DFT results

A nanosheet of Mo2S3Se (No. 12) (2L) was studied in PBE+D3(BJ), where its avg. NN distance r_NN equals 2.419 Å, its thickness d from the bottommost to the topmost atom equals 9.480 Å and its mean layer spacing equals 6.085 Å.

A nanosheet of Ge2Sb4SeTe7 (No. 8) (1 monolayer) was studied in r²SCAN+rVV10, where its avg. NN distance r_NN equals 2.933 Å, its thickness d from the bottommost to the topmost atom equals 11.05 Å, its cell length a equals 4.193 Å and its b-axis lattice constant equals 7.245 Å.

The (0001) surface plane of corundum-type Rh2O3 (9.2 Å thick film) was studied in PBEsol, where its avg. NN distance r_NN equals 1.972 Å, its geometric slab thickness excluding atomic radii equals 7.962 Å and its shortest interatomic distance d_min equals 1.909 Å.

Within PBE+D3(BJ), a nanosheet of VBiC2 (No. 156) (2L) is found to have an avg. NN distance r_NN of 2.101 Å, a thickness d from the bottommost to the topmost atom of 20.46 Å and a mean layer spacing of 11.84 Å.

Within PBEsol, the (010) surface plane of GaIn3N4 (No. 8) (8.6 Å thick film) is found to have an avg. NN distance r_NN of 2.013 Å, a geometric slab thickness excluding atomic radii of 7.256 Å and a shortest interatomic distance d_min of 1.855 Å.

Within PBEsol, a (001) film of Sc2InN3 (about 10 Å thick ({110} on the underlying cubic axes), with Al for the outermost Sc) is found to have an avg. NN distance r_NN of 2.064 Å, a thickness d from the bottommost to the topmost atom of 7.806 Å and a nearest-neighbor distance between a substituted site and the rest of the film of 1.962 Å.

Within PBEsol, the (010) surface plane of Ga2AlIn3P3As3 (No. 8) (18.3 Å thick film) is found to have an avg. NN distance r_NN of 2.445 Å, a geometric slab thickness excluding atomic radii of 17.27 Å and a shortest interatomic distance d_min of 2.351 Å.

The (11-20) surface of MgZn2S3 (P3m1) (3.9 Å film) was studied in PBEsol, where its avg. NN distance r_NN equals 2.252 Å, its geometric slab thickness excluding atomic radii equals 2.487 Å and its shortest interatomic distance d_min equals 2.213 Å.

The (010) surface plane of BiIn2Ag3O6 (No. 12) (5.1 Å thick film) was studied in PBEsol, where its avg. NN distance r_NN equals 2.052 Å, its geometric slab thickness excluding atomic radii equals 3.424 Å and its shortest interatomic distance d_min equals 2.005 Å.

Within PBE, the (100) surface plane of Tl2Ag2AsCl (No. 31) (9.2 Å thick film) is found to have an avg. NN distance r_NN of 2.681 Å, a geometric slab thickness excluding atomic radii of 7.935 Å and a shortest interatomic distance d_min of 2.438 Å.

Within LDA, the (100) surface plane of rammelsbergite (NiAs2) (No. 58) (7.0 Å thick film) is found to have an avg. NN distance r_NN of 2.254 Å, a geometric slab thickness excluding atomic radii of 6.521 Å and a shortest interatomic distance d_min of 2.225 Å.

The (11-20) surface plane of HgCd2SeTe2 (No. 156) (9.0 Å thick film) was studied in PBEsol, where its avg. NN distance r_NN equals 2.687 Å, its geometric slab thickness excluding atomic radii equals 7.497 Å and its shortest interatomic distance d_min equals 2.585 Å.

Within PBEsol, the (001) surface of Ta2NbC3 (Immm) (18.9 Å film) is found to have an avg. NN distance r_NN of 2.186 Å, a geometric slab thickness excluding atomic radii of 17.34 Å and a shortest interatomic distance d_min of 2.080 Å.

The (10-11) surface plane of Cu2La (No. 191) (5.3 Å thick film) was studied in PBEsol, where its avg. NN distance r_NN equals 2.547 Å, its geometric slab thickness excluding atomic radii equals 3.119 Å and its shortest interatomic distance d_min equals 2.445 Å.

Within PBE, a (11-20) film of Ca2N (about 9 Å thick, with Ba for the outermost Ca) is found to have an avg. NN distance r_NN of 2.369 Å, a thickness d from the bottommost to the topmost atom of 7.868 Å and a nearest-neighbor distance between a substituted site and the rest of the film of 2.404 Å.

The (010) surface plane of 2-MnP4 (16.3 Å thick film) was studied in PBE (remark: doubtful), where its avg. NN distance r_NN equals 2.207 Å, its geometric slab thickness excluding atomic radii equals 14.52 Å and its shortest interatomic distance d_min equals 2.133 Å.

Within r²SCAN+D3(BJ), a nanosheet of tetragonal SnBaF4 (2L) is found to have an avg. NN distance r_NN of 2.321 Å, a thickness d from the bottommost to the topmost atom of 19.20 Å and a mean layer spacing of 10.90 Å.

Within PBEsol, a film, in (110) orientation, of AlGaTaSc (about 7 Å thick, orientation given in the ordered crystal's axes, with germanium in place of the outermost aluminum) is found to have an avg. NN distance r_NN of 2.709 Å, a thickness d from the bottommost to the topmost atom of 5.152 Å and a nearest-neighbor distance between a substituted site and the rest of the film of 2.655 Å.

The (0001) surface of Zr3N2 (R-3c) (5.2 Å film) was studied in PBEsol, where its avg. NN distance r_NN equals 2.092 Å, its geometric slab thickness excluding atomic radii equals 4.274 Å and its shortest interatomic distance d_min equals 2.052 Å.

Within PBE, a nanosheet of Zr4S4TeSe3 is found to have an avg. NN distance r_NN of 2.625 Å, a thickness d from the bottommost to the topmost atom of 3.315 Å, a cell length a of 7.517 Å, an avg. distance from Se to its 3 NNs of 2.710 Å and an avg. distance from Te to its 3 NNs of 2.929 Å.

Within PBE+D3(BJ), a nanosheet of GeS2 (No. 137) (4L) is found to have an avg. NN distance r_NN of 2.248 Å, a thickness d from the bottommost to the topmost atom of 19.19 Å and a mean layer spacing of 5.446 Å.

Within PBE, a film, in (111) orientation, of CdF2 (≈10 Å thick, F → Br substitution at the outermost F sites) is found to have an avg. NN distance r_NN of 2.457 Å, a thickness d from the bottommost to the topmost atom of 9.631 Å and a nearest-neighbor distance between a substituted site and the rest of the film of 2.763 Å.

Within r²SCAN, the (11-20) surface plane of CuPt-ordered AlGaAs2 (6.0 Å thick film) is found to have an avg. NN distance r_NN of 2.438 Å, a geometric slab thickness excluding atomic radii of 4.469 Å and a shortest interatomic distance d_min of 2.421 Å.

Within PBEsol, the (100) surface plane of TiTa2C3 (No. 12) (13.2 Å thick film) is found to have an avg. NN distance r_NN of 2.147 Å, a geometric slab thickness excluding atomic radii of 11.08 Å and a shortest interatomic distance d_min of 2.065 Å.